Calculated properties

Neutral Si_Al (8-fold site) in Fe2AlSi [Pm-3m] (vs. pure elements, 32 atoms/cell) was studied in r²SCAN+rVV10, where its E_f equals -0.52 eV.
Neutral V_Sn in NiSn2 [Fm-3m] (Ni-rich case, periodic cell with 24 atoms) was studied in rev-vdW-DF2 (remark: doubtful: it includes the strain energy of another functional's geometry), where its E_f equals 0.75 eV.
Within LDA, neutral V_Sb (site 4 of 4) in ordered Ga0.75Al0.25Sb [Pm] (vs. pure elements, 32 atoms/cell) (remark: doubtful: it includes the strain energy of another functional's geometry) is found to have an E_f of 3.33 eV.
Within PET-OMat-S (machine-learned potential), neutral V_S in USiS [P4/nmm] (vs. pure elements, 24 atoms/cell) is found to have an E_f of 4.27 eV.
Within r²SCAN+rVV10, a neutral B vacancy (site 1 of 2) in In2B2PAs3 [Cm] (32-atom cell, from the pure elements) is found to have an E_f of -1.18 eV.
Neutral V_In (site 1 of 4) in In4Ga2P5As [Cm] (vs. pure elements, 36 atoms/cell) was studied in LDA (remark: doubtful: it includes the strain energy of another functional's geometry), where its E_f equals 3.82 eV.
Within PBEsol, neutral V_Ir in WMoRuIr [Pmmm] (vs. pure elements, 32 atoms/cell) is found to have an E_f of 3.92 eV.
Neutral Se_i in ScSb3Se3Te3 [Cm] (vs. pure elements, 30 atoms/cell) was studied in LDA (remark: doubtful: it includes the strain energy of another functional's geometry), where its E_f equals 0.93 eV.